Calculated properties

(H3O)UVO6 [P2_1/c] by r2SCAN+rVV10 -> second-order elastic constant C11 43.8 GPa, second-order elastic constant C12 31.2 GPa, second-order elastic constant C13 30.4 GPa, second-order elastic constant C22 94.6 GPa, second-order elastic constant C23 40.7 GPa, second-order elastic constant C33 121 GPa
MgCo2Al [P4/mmm] by DFT (r2SCAN) -> g(E_F) 0.45 per eV per atom